First-principles data

compound  space group  system  experimental value  functional  remark  result
cubic Zr₃HfBa₄O₁₂  Im3̄m  -  -  MACE-MPA-0 (machine-learned potential)  -  minimum optical phonon frequency ω_min at the Γ point (imaginary modes negative) 75.70 cm⁻¹
monoclinic HgCd₃S₃Se  Pm  -1.5% uniaxial strain along [001]  -  SevenNet-l3i5 (machine-learned potential)  -  elastic strain energy 0.788 meV/atom; uniaxial normal stress (compression negative) -0.603 GPa
D023 Al₃Hf  I4/mmm  +1.5% biaxial strain in the (100) plane  -  r2SCAN  -  near-Fermi-level density of states (DOS, window half-width ≈ 0.2 eV) 0.268 states/eV per atom; elastic strain energy 5.634 meV/atom; avg. in-plane stress (+ = tension) 3.526 GPa
tetragonal V₂Se₅  I4/mmm  -  -  PET-OMAD-S (machine-learned potential)  -  V/N 33.2 Å³ per atom
NbCrS₄  -  2D sheet  -  PBEsol  not the ground state  net magnetic moment μ 0.45 Bohr magnetons per atom
trigonal In₄TeSe₂S  P3m1  -  -  PBE+D3(BJ)  -  V/N 30.1 Å³ per atom
hexagonal Al₃Ag₂Y  P6/mmm  on the lattice of YNi2Al3  -  LDA  -  near-Fermi-level density of states (DOS, window half-width ≈ 0.4 eV) 0.369 states/eV per atom
rhombohedral Ga₅PAs₄  R3m  +2% biaxial strain in the (0001) plane  -  GFN1-xTB (tight binding)  -  V/N 24.4 Å³ per atom
Cd3Hg2S3Se2  R3m  -1.5% biaxial strain in the (0001) plane, other dimensions held  -  PBE  -  elastic strain energy 4.507 meV/atom; avg. in-plane stress (+ = tension) -1.784 GPa
hexagonal GaS  P6₃mc  on the lattice of GaSe  unstrained GaS (phase not stated): band gap = 2.53 eV (single crystal, 298 K, indirect)  PBE+D3  -  calculated VBM–CBM gap 0.78 eV
Ga4N3Cl3  -  sheet  -  HSE06@PBE  -  calculated smallest direct gap 3.927 eV
Sn2SbIn  Fm-3m  -  -  PBEsol  doubtful  near-Fermi-level density of states (DOS, window half-width ≈ 0.2 eV) 0.682 states/eV per atom; mean Fermi speed 8.845 10⁵ m/s
cubic AgRb₂SbCl₆  Fm3̄m  -  -  optB88-vdW  -  harmonic average of the effective mass of holes over crystal directions 0.394 m_0
1T-TaSe₂  -  -0.75% biaxial strain in the (0001) plane  -  r2SCAN+rVV10  -  minimum optical phonon frequency ω_min at the Γ point (imaginary modes negative) 150.2 cm⁻¹
CsRbF2  P4/mmm  -  -  PET-MAD-S 1.6 (machine-learned potential)  -  V/N 24.9 Å³ per atom
InGaAlAs3  P3m1  -  -  PBE  -  bulk modulus B 57 GPa
CdF₂  -  2D sheet, +1% biaxial strain in its plane  -  r2SCAN  -  EA 4.47 eV
tetragonal AgCo₂  I4/mmm  -2.4% biaxial strain in the (001) plane  -  PBEsol  -  net magnetic moment μ 1.04 Bohr magnetons per atom
orthorhombic In₅N₂P₃  Imm2  -  -  PBEsol  -  lattice parameter a 3.883 angstrom; lattice constant b 19.80 angstrom; unit-cell edge length c 5.423 angstrom; ρ 5.536 g/cm3; average distance from each atom to its closest neighbor 2.310 angstrom
MoTe2  -  sheet, -0.8% uniaxial strain in its plane, at right angles to a shortest lattice vector  -  r2SCAN  -  EA 3.90 eV
cubic GaY₃P₄  Pm3̄m  -  -  PET-MAD-S 1.6 (machine-learned potential)  -  V/N 22.2 Å³ per atom
trigonal TiHfSSe₃  P3m1  +1.5% uniaxial strain along [11-20], other dimensions held  -  PBE+D3(BJ)  -  elastic strain energy 1.677 meV/atom; uniaxial normal stress (compression negative) 1.792 GPa
Cs2PbSnCl6  P4/m  at 4 GPa  -  MACE-MPA-0 (machine-learned potential)  -  V/N 31.2 Å³ per atom
tetragonal Mo₅B₂Si  I4/mcm  at 10 GPa  -  WC  -  near-Fermi-level density of states (DOS, window half-width ≈ 0.4 eV) 0.590 states/eV per atom